DFT results

With r2SCAN+U, we obtain for BaFe2(P2O7)2 in C2/c a formation energy of -2.49 eV per atom.